Calculated properties

Formula & Symmetry & System & Functional & Remark & ²⁹Si a$_{iso}$ [MHz] & ²⁹Si anisotropic HFCC A$_{aniso}$ (A∥ = A$_{iso}$ + 2A_aniso) [MHz] \\
\hline
Si & - & nitrogen–carbon defect pair (N$_\text{i}$–C$_\text{Si}$), charge 0, spin 1/2, about C1 symmetry, nucleus: Si with 4 Si at 2.35 to 2.37 Å, 5.09 Å from the atom with the most spin & DD-PBE0 on HSE06 geometries & the isotropic part lacks core polarization & -35.1 & -1.87 \\
alpha-quartz SiO$_2$ & - & silicon–oxygen divacancy (V$_\text{Si}$–V$_\text{O}$), charge -1, spin 1/2, about C1 symmetry, nucleus: Si with 4 O at 1.60 to 1.65 Å, 3.74 Å from the atom with the most spin & DD-PBE0 on HSE06 geometries & the isotropic part lacks core polarization & 13.1 & -3.23 \\
4H-SiC & P63mc & B on C's site next to N on C's site, 4H polytype, charge +1, spin 1/2, on the hexagonal site of C and the quasi-cubic site of C, about C1 symmetry, nucleus: Si with 3 C at 1.87 to 1.91 Å and 1 B at 1.98 Å, 1.98 Å from the atom with the most spin & DD-PBE0 on HSE06 geometries & the isotropic part lacks core polarization & 0.63 & -10.5 \\
β-Si$_3$N$_4$ & P6$_3$/m & iron in an interstitial position (Fe$_\text{i}$), charge +1, spin 3/2, about S6 symmetry, nucleus: Si with 4 N at 1.72 to 1.76 Å, 3.47 Å from the atom with the most spin, mean of 6 alike & PBEsol on HSE06 geometries & the isotropic part lacks core polarization & 1.25 & -0.35 \\
sinoite (Si$_2$N$_2$O) & - & vacancy–carbon defect pair (V$_\text{O}$–C$_\text{N}$), charge 0, spin 1/2, about C1 symmetry, nucleus: Si with 1 O at 1.63 Å and 3 N at 1.71 to 1.73 Å, 4.43 Å from the atom with the most spin & r2SCAN on HSE06 geometries & the isotropic part lacks core polarization & -7.20 & -0.71 \\